Computed values

According to DLPNO-CCSD(T)/CBS//B3LYP-D4 plus ωB97M-V/SMD solvation, the conversion of HF and GeH4 to GeH3F and H2 in an aqueous medium (undissociated molecules at 1 mol/L in pure water, no explicit solvent) (remark: checked against only a few measurements; the continuum hydrates HF too weakly) has a free-energy change ΔG from reactants to products at 25 °C of -23.2 kJ/mol.
According to rev-vdW-DF2//r2SCAN+rVV10, HfCp2Me2 adsorbed on hydroxylated monoclinic ZrO2(-111), with 4.5 bridging OH per nm² (coverage 0.75 per nm², intact) (remark: not checked against measurements; a bond of the surface opens) has an E_ads (negative for stable adsorption) of -0.90 eV.
According to HSE06-D3(BJ)//r2SCAN+rVV10, the reaction [C4H11O3Si]* + Mo(CO)6 → [C4H11O3Si]Mo(CO)5* + CO at a full inhibitor layer of butyltrihydroxysilane (bound by Si(nBu)(OH)3 + OH* → SiC4H11O3* + H2O; 3.6 per nm²), less one molecule per cell, on amorphous Al2O3 surface bearing 7.2 OH groups per nm² (1.11 nm² cell) (remark: not checked against measurements; one patch of a glass that a learned potential made; the reference layer relaxed to a lower form; the slab has a lower form) has a transition-state level, with the zero of energy at the separated reactants of 0.63 eV, an activation barrier from the adsorbed state of 1.41 eV, a ΔEr for forming the adsorbed products from the non-interacting reactants of 0.09 eV and a reaction energy from the separated reactants to the separated products of 0.27 eV.
At the DFT-LDA level, Zn/Zr co-substituted wurtzite AlN with cation-site fractions of 16.7% Zn and 16.7% Zr ((0001) film at +1% biaxial strain, one quasi-random Al32Zn8Zr8N48 cell) (remark: not checked against measurements) shows a static dielectric constant perpendicular to c at fixed strain of 10.59 and a clamped static relative permittivity along the c axis of 15.21.
According to DFT (PBEsol), O interstitial in a TiN(111)/amorphous HfO2/TiN(111) stack with 5.2 additional O per nm² (1.3 Å from the electrode's outer plane at interface 1, 8.6×10¹³ per cm²) (remark: one site in one model; the defect moves or rebonds away from this site) has a number of electrons transferred from the defect to the electrode (Bader) of -0.64 and a Q_Bader(O) of -1.32 e.
According to RPBE//rev-vdW-DF2, Ru(CH3)F4 on Al-terminated RuAl(100) (remark: the same calculation in rev-vdW-DF2 missed its lab check) has an energy of formation from Ru(s), CH4(g), HF(g) and H2(g) of -2.93 eV.
According to DFT-LDA, anatase TiO2 co-doped with 1 Dy substituting for Ti and 1 interstitial H per 8 formula units (lowest arrangement found, stress-free) (remark: the same calculation in r2SCAN+rVV10 missed its lab check; these methods wrongly put other TiO2 phases below rutile) has a relative energy (rutile = 0) of -26.8 meV per formula unit.
According to HSE06 on r2SCAN+rVV10 geometries, antipolar orthorhombic (Pbca) HfO2 with Y on 6.25% of the cation sites, compensating vacancies on 1.56% of the O sites and uncompensated vacancies on 3.12% of the O sites (stress-free, one quasi-random Hf30Y2O61 cell) (remark: not checked against measurements) has a calculated band gap (counting any defect levels) of 2.15 eV.